Computed values

crystal & symmetry & system & theory & remark & me* [mₑ] & measured \\
\hline
TiO2(B) & C2/m, #12 & +1.5% strain applied along the [010] axis & GFN1-xTB (tight binding) & doubtful & 2.53 & unstrained TiO2 (anatase, I41/amd): electron mass 1 m_e (approximate) \\
Sc2TaNbO8 & P2 & - & TPSS & - & 1.97 & - \\
monoclinic Ti3N2O3 & Cm, #8 & +1% biaxial strain parallel to (010) & r²SCAN & - & 0.95 & - \\
high quartz (SiO2) & - & +2.4% (0001) biaxial strain, out-of-plane dimension fixed & r²SCAN & - & 0.51 & SiO2 (amorphous): electron mass 0.5 m_e (film, tunnelling effective mass, thermally grown thin oxide, Fowler-Nordheim tunnelling) \\
monoclinic ordered W0.5Mo0.5S2 & Pm, #6 & - & GFN1-xTB (tight binding) & doubtful & 0.78 & - \\
orthorhombic ordered Sn0.25Ge0.5Si0.25O2 & Immm, #71 & +3% strain applied along the [001] axis & PBEsol & - & 0.25 & - \\
WMo3S4Se4 & Pm & -1% biaxial strain in the (001) plane & GFN1-xTB (tight binding) & doubtful: it relaxed to a cell whose proportions differ from the given one's by over 8% & 0.90 & - \\
matlockite-type BaFCl & P4/nmm, #129 & +1% strain applied along the [110] axis & PBE & - & 0.57 & - \\
α-GaPO4 & - & -1.2% biaxial strain parallel to (0001) & PBE & - & 0.51 & - \\
tetragonal Sr2HfSnO6 & I4/m, #87 & - & PBE & - & 0.39 & - \\
orthorhombic RbPbI2Br & Pmmm, #47 & pressurized to 4 GPa & PBEsol & - & 0.27 & - \\
orthorhombic SnGe2N4 & Imma, #74 & +0.75% biaxial strain parallel to (001) & PBE & - & 0.12 & - \\
monoclinic ordered Mg0.5Cd0.25Zn0.25S & Pm, #6 & +2.25% biaxial strain parallel to (010) & PBE & - & 0.19 & - \\
KO3Br & R3m & - & r²SCAN & - & 0.66 & - \\
monoclinic TiGe3O8 & C2/m, #12 & +2% (010) biaxial strain, out-of-plane dimension fixed & PBE & - & 1.18 & - \\
Ba2TiSiO6 & Fm-3m & - & PW91 & doubtful & 1.30 & - \\